Compound, Case, Theory, Remark, "Ga 1s binding energy shift in the initial-state approximation, relative to the Ga mean in the pristine film [eV]", Initial-state Ga 1s core-level binding energy shift relative to the same atom in the defect-free structure [eV]
amorphous In-Ga mixed oxide with a molar In-to-Ga ratio of 1:5, "Ga atom (bonded to 5 O; 3.90 Å from the defect) at interstitial H (charge -1; as a hydroxyl; nearest metals Ga at 2.2 Å, Ga at 2.4 Å, In at 2.7 Å, In at 3.0 Å and Ga at 3.2 Å)", r2SCAN, "not checked against measurements; a learned potential made the glass; metals trap two of the electrons, and in HSE06 such forms are almost never as stable as charge +1; includes a lasting rearrangement of the glass; without the cell's charged background, about 0.2 eV higher per unit of positive charge; with the core hole its sign may differ", 0.04, -0.04